Calculated properties

Pt2GeSi (space group Pm), Au substituting for Pt (site 2 of 8), 1 in 16 | PET-OMat-S (machine-learned potential) | ΔE$_{sub}$ 1.44 eV
Li3 Nb1 S2 Te2 (space group Cmm2, No. 35) | PBEsol | Te–neighbour distance averaged over the 4 closest atoms 2.777 Å
Cu3Au-type MnNi$_3$(1 1 1), t$_{film}$ = 8.2 Å | PBEsol | near-Fermi-level density of states (DOS, window half-width ≈ 0.2 eV) 1.134 states/eV per atom | spin polarisation of the electronic states near the Fermi level -25.59 % | maximum local spin moment 3.633 μ_B
Cu1 Ni1 Te2, (10-10) film, approximately 7 Å thick | PW91 | computed VBM–CBM gap 0.00 eV
Ba4 Hf1 O12 Pb1 Zr2 (space group I4/mmm, No. 139) | PBEsol (remark: doubtful) | effective mass of electrons 0.49 m_e
Cd1 Cl4 Na2(0 1 0) (space group Pbam, No. 55), t$_{film}$ = 5.9 Å | PBE | computed smallest direct gap 4.141 eV
nickel disilicide(1 1 1) (space group Fm$\bar{3}$m, No. 225), t$_{film}$ = 15.6 Å | PET-OMat-S (machine-learned potential) | surface energy σ 1.11 J/m²
Ga2 S2 Se2 Zn1 (space group Cmm2, No. 35), neutral H$_{i}$ defect, 28-atom supercell | LDA | computed largest eigenvalue gap in the neighborhood of the Fermi level 1.278 eV | computed energy gap between occupied and unoccupied states 0.000 eV
brownmillerite Sr2In2O5 (space group Ima2), P substituting for O (site 3 of 3), 10% P | r2SCAN+rVV10 | M$_{tot}$ per cell 1 μ_B | maximum local spin moment 0.336 μ_B
HfGeO4 (space group Cmmm), Ga substituting for Ge, under -0.8% of biaxial strain in the (010) plane (on the ordered crystal's own axes), 1 in 4 | PBEsol | ΔE$_{sub}$ 1.25 eV
Ti2TaWSi4 (space group Pmm2) | PET-MAD-S 1.6 (machine-learned potential) (remark: doubtful: it relaxed to a cell whose proportions differ from the given one's by over 8%) | V/N 14.7 Å3/atom
Fe4Co (space group C2/m), (100) surface, 5.7 Å film | MACE-MPA-0 (machine-learned potential) | surface energy σ 2.76 J/m²
Ni1 Si2 Ti1(1 0 0) (space group Pmn2$_1$, No. 31), t$_{film}$ = 9.5 Å | LDA | surface energy σ 1.76 J/m²
beta-silicon nitride(0001) (space group P6$_3$/m, No. 176), t$_{film}$ = 4.4 Å | PBE | computed VBM–CBM gap 1.35 eV; vs expt.: bulk Si3N4 (amorphous): band gap = 5.0 eV (approximate value)
Al1 Ga1(1 0 0) (space group Cmmm, No. 65), t$_{film}$ = 10.1 Å | PBEsol | surface energy σ 0.82 J/m²
antifluorite rubidium selenide(1 1 0), t$_{film}$ = 5.7 Å | PBE+D3 | electron affinity (EA) 1.58 eV
Al1 As3 Ga3 Sb1 (space group Cm, No. 8) | PBEsol | lattice parameter a 13.60 Å | unit cell dimension b 4.100 Å | c-axis lattice parameter 7.100 Å | ρ$_{calc}$ 4.965 g/cm^3 | mean nearest-neighbour (NN) spacing 2.481 Å | conventional-cell β 100.0 degrees
N1 Ta1 Zr1(1 0 0) (space group P4/nmm, No. 129), t$_{film}$ = 6.2 Å | PBEsol | surface energy σ 2.37 J/m²
Ge1 O4 Sn1 (space group I$\bar{4}$m2, No. 119) | vdW-DF-C09 | V/N 12.7 Å3/atom
Al1 Ga1 In2 Te4 (space group P3m1, No. 156) | rSCAN (remark: doubtful: it includes the strain energy of another functional's geometry) | E$_{form}$ -0.46 eV/atom
molybdenite (molybdenum disulfide) (space group P6$_3$/mmc, No. 194), neutral V$_{S}$ defect, (0001) biaxial strain ε = +1%, 24-atom cell, Mo-rich limit | LDA (remark: doubtful: it includes the strain energy of another functional's geometry) | defect formation energy 1.97 eV
Ga1 In1 Mg1 O4 (space group Imma, No. 74) | PBE | effective mass of electrons 0.26 m_e
O1-nickel dioxide (space group P$\bar{3}$m1, No. 164), sheet, N = 2 layers | HSEsol | computed VBM–CBM gap 2.53 eV
C1 N4 Nb5(0 0 1) (space group I4/m, No. 87), t$_{film}$ = 4.4 Å | r2SCAN | computed VBM–CBM gap 0.00 eV